Calculated properties

isolated W adatom on C11b-phase WSi2(101) with Si surface termination, ideal cut, lowest-energy termination by DFT-PBEsol (remark: the same calculation in r2SCAN missed its lab check on pure metals' adatoms; this ideal face wouldn't be stable in equilibrium; may not be converged with the cell's size) => E_a of diffusion ∥ [010], formation energy included, stoichiometric crystal at 300 °C 3.16 eV
silicon vacancy on the silicon-terminated (101) face of MoSi2 (C11b), ideal cut, lowest-energy termination by RPBE (remark: the same calculation in r2SCAN missed its lab check on pure metals' adatoms; this ideal face wouldn't be stable in equilibrium; may not be converged with the cell's size) => E_a of diffusion ∥ [010], formation energy included, stoichiometric crystal at 300 °C 2.51 eV, diffusion activation energy Q = E_f + E_m across [010], stoichiometric crystal at 300 °C 2.86 eV